crystal & symmetry & method & bulk modulus [GPa] \\
\hline
Ag3 Cr1 Se4 & P-43m & r²SCAN+rVV10 & 22 \\